{"compound": "amorphous In-Ga-Zn-O (In:Ga:Zn = 4:1:1)", "system": "O atom (bonded to 4 In; 2.54 Å from the defect) (the higher in coupling of 2 such) at interstitial H (charge -1; as H on metal; nearest metals In at 1.7 Å, In at 2.1 Å, In at 3.1 Å, Ga at 3.2 Å and Ga at 3.4 Å)", "method": "LAK on r2SCAN geometries", "remark": "such values missed their lab check; a learned potential made the glass; usually not the lowest form at this charge", "¹⁷O QCC (C_Q) [MHz]": 3.22}
{"compound": "am-In2O3", "system": "O atom (bonded to 3 In; 2.75 Å from the defect) at interstitial H (charge -1; as H on metal; nearest metals In at 1.7 Å, In at 2.0 Å, In at 3.0 Å, In at 3.1 Å and In at 3.1 Å)", "method": "LAK on r2SCAN geometries", "remark": "such values missed their lab check; a learned potential made the glass; usually not the lowest form at this charge; includes a lasting rearrangement of the glass", "¹⁷O QCC (C_Q) [MHz]": 4.72}
{"compound": "a-InGaO (In:Ga = 3:1)", "system": "O atom (bonded to 4 In at 2.08 to 2.54 Å), pristine, quenched model 4", "method": "r2SCAN with semicore states", "remark": "such values missed their lab check; a learned potential made the glass", "¹⁷O QCC (C_Q) [MHz]": -2.02}
{"compound": "am-Ga2O3", "system": "O atom (bonded to 3 Ga; 3.41 Å from the defect) at an O vacancy holding two H (charge +2; as one H on metal and a hydroxyl; the missing O was bonded to 3 Ga; nearest metals Ga at 1.8 Å, Ga at 1.8 Å, Ga at 2.6 Å, Ga at 3.1 Å and Ga at 3.5 Å)", "method": "HSE06 on r2SCAN geometries", "remark": "such values missed their lab check; a learned potential made the glass", "¹⁷O QCC (C_Q) [MHz]": 5.32}
{"compound": "amorphous In-Ga-Zn oxide (In:Ga:Zn = 1:4:1)", "system": "O atom (bonded to 2 Ga and 1 Zn; 2.90 Å from the defect) at interstitial H (charge +1; as a hydroxyl; nearest metals Ga at 2.4 Å, Ga at 2.6 Å, In at 2.6 Å, Ga at 2.8 Å and Ga at 2.9 Å)", "method": "r2SCAN", "remark": "such values missed their lab check; a learned potential made the glass; includes a lasting rearrangement of the glass", "¹⁷O QCC (C_Q) [MHz]": 4.63, "quadrupolar asymmetry": 0.47}
{"compound": "a-InGaZnO4 obtained at a quenching rate of 3 K ps⁻¹", "system": "O atom (bonded to 1 In, 1 Ga and 2 Zn; 2.82 Å from the defect) at interstitial H (charge +1; as a hydroxyl; nearest metals Ga at 2.3 Å, Zn at 2.4 Å, Zn at 2.5 Å, Ga at 2.6 Å and Zn at 3.2 Å)", "method": "HSE06 on r2SCAN geometries", "remark": "such values missed their lab check; a learned potential made the glass", "¹⁷O QCC (C_Q) [MHz]": 2.54}
{"compound": "amorphous In-Ga-Zn-O (In:Ga:Zn = 1:1:4)", "system": "O atom (bonded to 1 Ga and 3 Zn; 3.27 Å from the defect) at an O vacancy (charge +2; the missing O was bonded to 1 In and 3 Zn; nearest metals Zn at 2.0 Å, Zn at 2.3 Å, In at 2.4 Å, Zn at 2.6 Å and Zn at 3.3 Å)", "method": "LAK on r2SCAN geometries", "remark": "such values missed their lab check; a learned potential made the glass; the sign means little, as η is near 1", "¹⁷O QCC (C_Q) [MHz]": -2.60}
{"compound": "amorphous In-Ga-Zn-O (In:Ga:Zn = 5:1:3)", "system": "O atom (bonded to 2 In and 1 Ga; 2.63 Å from the defect) at an O vacancy (charge +2; the missing O was bonded to 4 In; nearest metals In at 2.2 Å, In at 2.4 Å, In at 2.4 Å, In at 2.4 Å and Zn at 3.6 Å)", "method": "HSE06 on r2SCAN geometries", "remark": "such values missed their lab check; a learned potential made the glass", "¹⁷O QCC (C_Q) [MHz]": 5.91}